NbRhCo2 (space group P4/mmm), Cu substituting for Rh, 1 in 8; r2SCAN (remark: doubtful: the cells may differ in a second way, such as a distortion that only some of them made, so their differences needn't come from the stated change); electronic density of states near the Fermi level (within about 0.4 eV) 0.765 states/eV per atom
iridium oxide (IrO2) (space group P42/mnm); rSCAN; electronic density of states near the Fermi level (within about 0.4 eV) 0.469 states/eV per atom